First-principles data

We ran GGA-PBEsol on TaPd<sub>2</sub>Ni (I4/mmm) and found that its density is 13.42 g/cm³, its mean distance to the nearest neighbour is 2.673 Å, its lattice constant a is 3.780 Å, its lattice constant c is 7.834 Å and its mean distance from the Ni site to its 12 nearest neighbours is 2.705 Å.